DFT results

[r2SCAN meta-GGA] amorphous InGaZnO4 with a low mass density of 5.24 g cm⁻³, O atom (bonded to 2 In, 1 Ga and 1 Zn at 2.05 to 2.18 Å), quenched structure 6, no defects (remark: such values missed their lab check; a learned potential made the glass): C_Q(¹⁷O) = -1.97 MHz, electric field gradient asymmetry parameter = 0.88
[transition-state theory on optB88-vdW//r²SCAN+rVV10] amorphous SiO2 with 4.1×10¹⁴ OH/cm², butyltrihydroxysilane adsorbed, 1.45 nm² periodic slab, gas held at 10 Pa (remark: not checked against measurements; one patch of a glass that a learned potential made; the slab has a lower form): base-10 logarithm of the equilibrium fractional coverage of the intact adsorbate at 250 °C, without reactions = -1.6